CHNH* → CH* + NH* on Cu(111) / rev-vdW-DF2 / C-N distance in the transition state (breaking bond) 2.08 Å / magnitude of the transition state's imaginary frequency (rigid slab) 354 cm-1 / net Bader charge on the adsorbate in the transition state -1.01 e / zero-point correction to the forward barrier -0.08 eV
decomposition of adsorbed CHNCH to adsorbed HCN and adsorbed CH on Al/Ir-terminated IrAl(110) / rev-vdW-DF2 / C-N distance in the transition state (breaking bond) 2.05 Å / magnitude of the transition state's imaginary frequency (rigid slab) 295 cm-1 / net Bader charge on the adsorbate in the transition state -1.07 e / zero-point correction to the forward barrier -0.11 eV